Calculated properties

K2PtBr4 (P4/mmm) / DFT-PBE / crystal density: 3.91 g/cm3 / ΔE vs. competing phases: 5 meV per atom / cohesive energy: 2.97 eV/atom
SrBe2(PO4)2 (P-3) / G0W0 with the Bethe-Salpeter equation (from r2SCAN) / lowest zero-momentum exciton energy E_X (G0W0/BSE): 8.75 eV / calculated exciton binding energy included in the optical gap: 1.43 eV